First-principles data

N4 Ta2 Y1(130) in Cmcm, outermost layer YN, subsurface 2 N
functional: r²SCAN
work function: 2.41 eV